With SOGGA11, we obtain for TiSi<sub>2</sub>C<sub>3</sub> (P6<sub>3</sub>mc) a m<sub>e</sub>* of 1.79 m₀.
With DFT-HSE06, we obtain for AlGaNP (P3m1) (+1.5% [0001] uniaxial strain) a computed bandgap of 0.00 eV.
With DFT-PBEsol, we obtain for Ge<sub>5</sub>SSe<sub>2</sub>Te<sub>2</sub> (Cm) a formation energy from the elements of -0.18 eV/atom.
With DFT-r2SCAN, we obtain for CdHgSTe (R3m) a formation energy from the elements of -0.36 eV/atom.
With DFT-PBEsol, we obtain for NaBrCl<sub>2</sub> (P6<sub>3</sub>/mmc) a Hill-averaged shear modulus G<sub>H</sub> of 2.62 GPa, an aggregate Young's modulus Y (VRH) of 7.42 GPa, a c<sub>11</sub> of 14.54 GPa, a c<sub>12</sub> of 8.37 GPa and a c<sub>13</sub> of 15.14 GPa.
With DFT-PBEsol, we obtain for RuIr2Si2 (P-3m1) an intrinsic resistivity at 300 K of 11.3 micro-ohm cm.
Calculations on SrPd2GeP (I4mm) with DFT-PBEsol yield a c<sub>33</sub> of 160.7 GPa, a c<sub>44</sub> of 54.44 GPa, a Hill-averaged Poisson ratio of 0.306, a polycrystalline P-wave velocity of 4.706 km/s, a transverse acoustic velocity v<sub>T</sub> in polycrystalline form of 2.487 km/s and a θ<sub>D</sub> from the mean sound velocity of 314.5 K.
Calculations on pyrochlore Ti<sub>2</sub>Lu<sub>2</sub>O<sub>7</sub> (-0.5% [001] uniaxial strain) with DFT-HSE06 yield a computed lowest direct bandgap of 4.324 eV.
Calculations on Ge<sub>4</sub>SnC<sub>3</sub> (P3m1) with DFT-PBEsol yield a min. optical phonon freq. at Γ (imag. as negative) of 54.67 1/cm.
Calculations on Al<sub>4</sub>FeMn<sub>3</sub> (P4/mmm) (under biaxial strain of -1.5% in the (110) plane) with PBEsol+DMFT yield a largest persistent d-electron local moment in the paramagnet of 2.044 Bohr magnetons and a largest instantaneous d-shell moment m<sub>inst</sub> of 2.606 Bohr magnetons.
With DFT-PBEsol, we obtain for TiGeO4 (I-4m2) (-1% biaxial strain in the (001) plane) a volume of 11.0 Å3/atom.
With r²SCAN+SOC, we obtain for W<sub>3</sub>Mo<sub>3</sub>Nb<sub>4</sub>Ta<sub>2</sub> (Cm) a computed bandgap of 0.00 eV.